DFT results

Compound; Symmetry; Method; N(EF) including spin-orbit coupling [per eV per atom]
ordered Ba0.25Ca0.75Au; No. 123; r²SCAN; 0.66
Tl4AgF12; No. 139; r²SCAN; 0.07
Nb2AuN; No. 63; r²SCAN; 0.50
Zr2IrGa; P21/m; r²SCAN; 0.53